At the r2SCAN meta-GGA level, a Zn atom (bonded to 4 O; 3.76 Å from the defect) at an O vacancy (charge 0; the missing O was bonded to 1 In and 2 Ga; nearest metals Ga at 1.4 Å, Ga at 1.5 Å, In at 2.3 Å, In at 3.3 Å and In at 3.7 Å) in amorphous InGaZnO4 quenched at 270 K/ps (remark: such values missed their lab check; a learned potential made the glass; includes a lasting rearrangement of the glass) shows a quadrupole coupling C_Q of ⁶⁷Zn of 23.9 MHz and a field-gradient asymmetry η of 0.21.